Simulation summary

| Formula | Symmetry | Functional | Shear modulus (Hill average) [GPa] | Young's modulus (Hill average) [GPa] | Energy of mixing from Sr3CaS4 and Ba3CaS4 in the Cmmm structure [meV/atom] | Poisson's ratio (Hill average) | Longitudinal speed of sound in a polycrystal [km/s] | Transverse speed of sound in a polycrystal [km/s] |
|---|---|---|---|---|---|---|---|---|
| Ba2SrCaS4 | Cmmm, no. 65 | DFT (r2SCAN) | 30.17 | 75.14 | 38.37 | 0.245 | 4.902 | 2.847 |